Calculated properties

| Crystal | System | Functional | Remark | Vertical photoionization energy (electron release from charge -2) [eV] |
|---|---|---|---|---|
| hexagonal lanthanum oxide | substitutional chromium impurity at the lanthanum site, spin magnetic moments of 4 and 5 μB in charge states -1 and -2, respectively, metastable in charge state -1 | HISS | one charge is never the lowest (negative U); the spin is unsure; such values missed their lab check | 2.46 |